First-principles data

| Crystal | System | Functional | Remark | Result |
|---|---|---|---|---|
| free-standing (001) slab of tetragonal (P42/nmc) Hf₀.₅Zr₀.₅O₂ with 6 cation layers | indexing cell 3.6 × 3.6 × 5.2 Å, alternate-plane Hf/Zr order, substitution per face: 1 NH for O per 26 Å² | HSE06 on r²SCAN+rVV10 geometries | not checked against measurements | surface energy σ (mean of both faces, relative to the crystal and free NH3 and H2O at 0 K) 1.92 J/m²; formation energy relative to bulk monoclinic P21/c and gas-phase NH₃ and H₂O at 0 K 637.1 meV per cation; ΔE_bulk of the parent phase relative to the m-phase (P21/c) 124.3 meV per cation; reaction energy relative to the bare film per O replaced by NH, with NH₃ consumed and H₂O released (negative if favorable) 0.999 eV |
| gas-phase reaction GeI4 + H2S → GeI3(SH) + HI | - | ωB97M-V//PBE0-D3(BJ) | not checked against measurements | ΔH(298 K) of reaction 30.2 kJ/mol; Gibbs free energy of reaction at 298 K and 1 bar 24 kJ/mol; Gibbs free energy of reaction at 500 K and 1 bar 19 kJ/mol; Gibbs free energy of reaction at 700 K and 1 bar 13 kJ/mol |
| gaseous AlBr3(NCMe) | name: (acetonitrile)tribromoaluminium | PBE0-D3(BJ)//ωB97X-D3(BJ) | not checked against measurements | vertical ionisation energy (VIE) 9.23 eV; adiabatic ionization energy 8.93 eV; VEA 0.24 eV; adiabatic electron affinity (AEA) 1.42 eV; vertical detachment energy (VDE) of the anion 3.10 eV |
| unsupported (110) thin film of I41/amd anatase TiO₂ with a thickness of 13 metal-atom layers | bare surfaces | one-shot HSE06 on r²SCAN+rVV10 orbitals and geometries | not checked against measurements; one-shot gaps come out too wide in this compound; the k-mesh can miss a band edge | electron affinity (EA) based on the bulk conduction band edge, averaged over the top and bottom surfaces 3.96 eV |
| clean (001) surface of C54-TiSi₂ | reaction [C5H4N]* + Ru(tmm)(CO)3 → [C5H4N]Ru(tmm)(CO)2* + CO (Ru(tmm)(CO)3 = tricarbonyl(trimethylenemethane)ruthenium) at a full inhibitor layer of pyridine (bound by pyridine → C5H4N* + H*; 3.8 per nm²), surface cell area 1.57 nm², p = 10 Pa | transition-state theory on rev-vdW-DF2//r²SCAN+rVV10 | not checked against measurements; from a constrained structure, not a true saddle; the slab has a lower form; with estimated vibrations | log10 of the rate constant from the adsorbed state in s⁻¹ at 250 °C -28.2 |
| CH₃CH₂CH₂* -> CH₃CH₂CH* + H* on IrSi(011) with Si termination, in the b < a < c setting | - | r²SCAN+rVV10//rev-vdW-DF2 | not checked against measurements | ΔEr (each adsorbed species calculated separately) 0.32 eV |
| amorphous InGaZnO₄ (a-InGaZnO₄) | O atom (neighbours Ga at 1.91 Å (which has 4 O), Ga at 1.98 Å (4 O), Zn at 2.15 Å (4 O), In at 2.20 Å (5 O); 3.62 Å from the defect) at an O vacancy holding one H (charge +1; as H on metal; the missing O was bonded to 1 In, 1 Ga and 2 Zn; nearest metals Ga at 1.9 Å, Zn at 2.3 Å, Zn at 2.4 Å, In at 2.5 Å and Zn at 3.2 Å) | HSE06 on r²SCAN geometries | such values missed their lab check; a learned potential made the glass | C_Q(¹⁷O) -2.99 MHz; quadrupole asymmetry parameter η 0.89 |
| otherwise H-covered Si(110) | reaction Cl* + H* → HCl(g) (recombinative desorption) at two top atoms that surface each other across a trough (Si-Cl and Si-H), 1.25 nm² cell | rev-vdW-DF2//r²SCAN+rVV10 | r2SCAN+rVV10 missed its lab check on barriers | forward reaction barrier, Ea,fwd 2.76 eV; Ea,rev (from adsorbed products) -0.07 eV; ΔE‡_overall, largest rise from any state to a subsequent one, desorption step included 3.07 eV |